Simulation summary

barium dodecahydro-closo-dodecaborate (BaB₁₂H₁₂) [P31c] by r2SCAN+SOC → r²SCAN energy gap with spin-orbit interaction 6.26 eV
indium antimonate (InSbO₄) [P2₁/c] by r2SCAN+SOC → r²SCAN energy gap with spin-orbit interaction 1.68 eV
barium diselenite (BaSe₂O₅) [P2₁/c] by r2SCAN+SOC → r²SCAN energy gap with spin-orbit interaction 3.94 eV
C₁₄H₇Cl₂FN₂O₃ [P-1] by r2SCAN+SOC → r²SCAN energy gap with spin-orbit interaction 2.38 eV
Ca₂HfTiN₄ [P2/m] by r2SCAN+SOC → r²SCAN energy gap with spin-orbit interaction 0.45 eV
C₁₄H₁₂N₄O₄ [P-1] by r2SCAN+SOC → r²SCAN energy gap with spin-orbit interaction 1.82 eV
Fr₂PoBr₄Cl₂ [I4/mmm] by r2SCAN+SOC → r²SCAN energy gap with spin-orbit interaction 2.07 eV
Na₆ZnBr₈ [Fm-3m] by r2SCAN+SOC → r²SCAN energy gap with spin-orbit interaction 3.97 eV
Sr₃Pa₂MgP₆ [C2/m] by r2SCAN+SOC → r²SCAN energy gap with spin-orbit interaction 1.17 eV
strontium magnesium fluoride (SrMgF₄) [Cmc2₁] by r2SCAN+SOC → r²SCAN energy gap with spin-orbit interaction 7.75 eV
GaNb₃(PO₄)₆ [R3] by r2SCAN+SOC → r²SCAN energy gap with spin-orbit interaction 3.48 eV
C₁₂H₈AgN₃O₃S [P-1] by r2SCAN+SOC → r²SCAN energy gap with spin-orbit interaction 2.12 eV
calcium selenide (CaSe) [R3m] by r2SCAN+SOC → r²SCAN energy gap with spin-orbit interaction 2.51 eV; vs experiment: CaSe (NaCl structure, Fm-3m): band gap 3.85 eV (2 K, indirect, X-Gamma)
HgSb₄Se₇ [P-3m1] by r2SCAN+SOC → r²SCAN energy gap with spin-orbit interaction 0.09 eV
Cd₂ZnO₃ [Imm2] by r2SCAN+SOC → r²SCAN energy gap with spin-orbit interaction 0.21 eV
KIn(SeO3)2 [Pnma] by r2SCAN+SOC → r²SCAN energy gap with spin-orbit interaction 3.87 eV